DFT-r2SCAN run on O vacancy with added N near the interface of orthorhombic HfO2(100) on amorphous SiO2, in orthorhombic HfO2, 0.7 Å from interface 1 (remark: one site in one model; a metastable level in HSE06; the defect moves or rebonds away from this site; includes a wider rearrangement of the stack; a nearby site is lower; a lower state of another sort isn't counted; the same calculation in HSE06 missed its lab check) finished: transition level above valence band of orthorhombic HfO2 (+4/+3) = 0.55 eV